r2SCAN meta-GGA gives Th<sub>8</sub>Zn<sub>5</sub>Ga<sub>3</sub>Si<sub>10</sub> in P3m1 a shear modulus of elasticity of 63 GPa and a Young's modulus E of 158 GPa. EOM-CCSD gives SrCa3O4 in Pm-3m a mean F-center absorption energy (EOM-CCSD) of 4.30 eV, a position of the lowest-energy component of the F-center band from equation-of-motion CCSD of 4.30 eV and an EOM-CCSD splitting of the F-centre absorption band of 0.00 eV. DD-r2SCANH with spin-orbit coupling predicts that Cs<sub>4</sub>ZrTiAs<sub>4</sub> in I222 has a calculated bandgap energy of 1.3 eV. r2SCAN meta-GGA predicts that RbIrGe in P4/nmm has an atomic volume of 33 Å3/atom. r2SCAN meta-GGA gives Fe3Pt5Si in P4/mmm a largest atomic magnetic moment of 3.39 Bohr magnetons, a magnetic polarization J of 0.96 T, a Fermi-level spin polarization magnitude of 39 % and an energy by which FM order is favored over the best competing order of 11 meV per magnetic atom. r2SCAN meta-GGA predicts that the (0001) surface of Pd9Ti12Se8S16 in R-3m has a workfunction of 5.1 eV. r2SCAN meta-GGA predicts that Cu<sub>5</sub>ZnSe<sub>4</sub> in P-4 has an E<sub>f</sub> of -0.3 eV per atom. r2SCAN meta-GGA predicts that ordered Na<sub>0.125</sub>Li<sub>1.875</sub>O in F-43m has a calculated bandgap energy of 5.7 eV.